At the r2SCAN on HSE06 geometries level, Mo incorporated on the Ti sublattice in rutile (titanium dioxide) (charge 0, spin 1, about C2h symmetry, nucleus: Mo with 6 O at 1.97 to 2.05 Å, part of the defect and with the most spin) (remark: transition-metal guests' couplings missed their lab check; the orbital term is left out, and may be large) shows an A_iso(⁹⁵Mo) of 70.9 MHz and a molybdenum-95 axial hyperfine coupling b (A∥ = a + 2b) of -13.4 MHz.
According to DD-PBE0 on HSE06 geometries, interstitial Mo in 4H-silicon carbide in P63mc, No. 186 (4H polytype, charge +3, spin 3/2, about C3v symmetry, nucleus: Mo with 6 C at 2.11 to 2.32 Å and 6 Si at 2.27 to 2.56 Å, part of the defect and with the most spin) (remark: transition-metal guests' couplings missed their lab check; the ground state is unsure; the orbital term is left out, and may be large) has an A_iso(⁹⁵Mo) of 45.1 MHz and a molybdenum-95 axial hyperfine coupling b (A∥ = a + 2b) of -1.78 MHz.